At the DFT (LDA) level, Pca2₁ HfO₂ with 6.25% Ce on the cation sites ((111)-oriented film, ε = -1% (biaxial), one Hf₃₀Ce₂O₆₄ special quasirandom structure, monodomain, x1 along the long cell axis, x3 along P referenced to fluorite) (remark: not checked against measurements) shows a piezoelectric coefficient e33 of -1.69 C/m², a piezoelectric coefficient e31 of -1.08 C/m², a piezoelectric coefficient e32 of -1.38 C/m², a piezoelectric coefficient e15 of -0.07 C/m² and a piezoelectric coefficient e24 of 0.74 C/m².
At the DFT-r2SCAN level, substitutional Cd (CdSi) in Si (energetically preferred configuration in each charge state) shows a relaxation volume in charge state -2 with the Fermi level at the valence band maximum of 9.4 Å³, a trace of the relaxation volume tensor for q = -2, EF at the CBM of 15.0 Å³, a linear strain dependence of the formation energy under in-plane biaxial tension on (001), defect charge -2, Fermi level pinned at the valence band edge of -72 meV/% and a strain sensitivity of the charged-state formation energy at the VBM, q = -2, uniaxial tensile stress along [110], signed per unit tensile strain of -34 meV/%.
According to DFT-r2SCAN, the Mg-Sc pair (MgGa–ScGa) in GaN (charge -1, Cs symmetry, local vibrational mode: the 3rd highest of 3, in a phonon gap) (remark: its lab check passed, but had no case like this) has a ²⁴Mg → ²⁶Mg isotope shift of the harmonic frequency (defect Mg atom substituted) of -5.0 cm-1.
According to DFT-PBEsol, the band of the Si-O stretch of OH bonded to Hf and Si (mixed with the motion of the slab's own bonds; one mode per cell) at the reacting site before the step O-HfCl3* + N2H4 → O-HfCl2(NHNH2)* + HCl (earlier: HfCl4 binds at O-H and loses Cl as HCl) on Q³ α-cristobalite SiO₂(101) surface (4.9 SiOH nm⁻²) (supercell cross-section 1.6 nm²) has an average interatomic distance in the bonds that stretch of 1.685 Å.